Simulation summary

Cs3InF4 [R3m] by SevenNet-l3i5 (machine-learned potential) → lowest zone-center optical phonon frequency (negative if imaginary) 40.45 cm^-1